Calculated properties

Calculations on the reaction [C6H5N]H* + Ru(EtCp)2 → [C6H5N]Ru(EtCp)* + EtCpH (Ru(EtCp)2 = bis(ethylcyclopentadienyl)ruthenium) at a full inhibitor layer of aniline (bound by aniline + OH* → C6H6N* + H2O; 3.9 per nm²) on a-Ta2O5 with a surface OH coverage of 4.7 per nm² (in-plane cell area 1.27 nm²) with r2SCAN+rVV10 (remark: a spectator ligand has slipped on or left its metal; an unconfirmed saddle; one patch of a glass that a learned potential made; the slab has a lower form) yield a Bader atomic charge of the N atom taking part in the reaction, at the transition state of -1.28 e, a Bader atomic charge of the H atom taking part in the reaction, at the transition state of 0.12 e, a Bader atomic charge of the Ru atom taking part in the reaction, at the transition state of 0.76 e and a Bader atomic charge of the C atom taking part in the reaction, at the transition state of -0.10 e.